DFT results

Crystal  Symmetry  System  Theory  Remark  Result
Ga3AlY4O12  #2  -  PBEsol  -  atomic volume 10.7 Å³ per atom
Be3CdTe4  Cm  -  LDA  -  CBM effective mass 0.42 m_e
ScYRb2SeS3  #6  -  SCAN  doubtful: it includes the strain energy of another functional's geometry  enthalpy of mixing ΔH_mix from the P2/m end members Rb2YScSe4 and Rb2YScS4 1.690 meV atom⁻¹
AgCu2Pd  #123  -  MS2  doubtful: it includes the strain energy of another functional's geometry  ΔE_f -0.02 eV per atom
CdB2GeO6  R-3  -  PBEsol  -  frequency of the lowest Γ-point optical mode (negative values denote imaginary frequencies) 140.9 1/cm; average high-frequency dielectric constant 3.697; average κ_L at 300 K 10.06 W m⁻¹ K⁻¹; κ_L (⊥ c, 300 K) 11.54 W m⁻¹ K⁻¹; c-axis phonon thermal conductivity κ_ph at T = 300 K 7.107 W m⁻¹ K⁻¹; lattice thermal conductivity (κ_xx + κ_yy + κ_zz)/3 at 300 K with one isotope per element 10.34 W m⁻¹ K⁻¹
Ga4PtCu3  #123  -  PET-OMat-S (machine-learned potential)  doubtful: the cell is unstable against strain in DFT  C11 131.1 GPa; C12 89.76 GPa; C13 85.60 GPa; C33 117.4 GPa; C44 -4.83 GPa
PtPdNa4H4  #65  -  PBEsol  -  ΔE_f -0.27 eV per atom
Sn2ZrS3Se3  #156  -  r2SCAN+D3(BJ)-ATM  -  atomic volume 24.7 Å³ per atom
TiMo2SiC4  P3m1  -  BEEF-vdW  -  atomic volume 12.5 Å³ per atom
Ga2AgSc3  #123  -  PET-OMAD-S (machine-learned potential)  -  ΔE_f -0.54 eV per atom
Pt2ReTi3  #123  -  r2SCAN  -  frequency of the lowest Γ-point optical mode (negative values denote imaginary frequencies) 77.15 1/cm
Hf2GeN4  #122  uniaxial strain ε = +1.2% along [001]  r2SCAN  without LO-TO splitting  highest optical phonon frequency at Γ 791 1/cm